Simulation summary

Task: estimate the rev-vdW-DF2 result for BiCs7Te (Amm2).
Answer: exfoliation energy per unit area 12.2 meV/Å²

Q: What does optB86b-vdW give for ordered Hf0.5Ti0.5Se2 (P2/m)?
A: The exfoliation energy per unit area is 25.0 meV/Å².

Task: estimate the r²SCAN+rVV10 result for 1T-Gd2CBr2.
Answer: exfoliation energy per unit area 14.7 meV/Å²

Task: estimate the r²SCAN+rVV10 result for 1T-Gd2CCl2 (P-3m1).
Answer: exfoliation energy per unit area 13.9 meV/Å²

Q: What does r²SCAN+rVV10 give for Tl2BaF4 (I4/mmm)?
A: The exfoliation energy per unit area is 20.1 meV/Å².

Task: estimate the r²SCAN+rVV10 result for Cr2BrCl2F (Pm).
Answer: exfoliation energy per unit area 9.7 meV/Å²

Task: estimate the r²SCAN+D4 result for 1T-SiTe2 (P-3m1).
Answer: exfoliation energy per unit area 15.7 meV/Å²

Q: What does r²SCAN+rVV10 give for GdTeI (Pmmn)?
A: The exfoliation energy per unit area is 13.4 meV/Å².

Task: estimate the vdW-DF3-opt2 result for La2PBr2 (R-3m).
Answer: exfoliation energy per unit area 13.6 meV/Å²

Task: estimate the r²SCAN+rVV10 result for hexagonal Ge8Sb2Te11.
Answer: exfoliation energy per unit area 20.2 meV/Å² and E_exf (no vdW term) 6.5 meV/Å²

Q: What does r²SCAN+rVV10 give for ThTe3 (P21/m)?
A: The exfoliation energy per unit area is 17.7 meV/Å² and the E_exf (no vdW term) is 4.4 meV/Å².

Task: estimate the r²SCAN+rVV10 result for Mn2SCl2 (P-3m1).
Answer: exfoliation energy per unit area 14.3 meV/Å² and E_exf (no vdW term) 1.9 meV/Å²